Calculated properties

At the level of a mean-field microkinetic model on optB88-vdW//rev-vdW-DF2 (worse than guessing on published processes), Co grown on Co(0001) by thermal ALD from CoCp2 followed by O2 and then CH3OH (doses: 10 Pa for 2 s then 100 Pa for 10 s then 100 Pa for 10 s, with 5 s purges) (remark: this model missed its lab check; the model has no sink for the precursor's carbon, so any that stays limits growth; saturation is unsure, as dense layers rebuild the surface; no growth of Co, with solid Co3O4 favoured; that may be false, as this functional puts deposition too far uphill) shows a net Co growth per cycle at 100 °C of 0.00 atoms/nm² and a net Co growth per cycle at 200 °C of 0.00 atoms/nm².